First-principles data

* MgPdRuGe2 (I-4m2): MACE-MPA-0 (machine-learned potential) volume 17.6 Å³ per atom
* CdI2-type tin(IV) selenide: r2SCAN+D3(BJ) enthalpy of formation -0.44 eV atom⁻¹; vs measured: formation enthalpy -124.7 kJ/mol (298 K)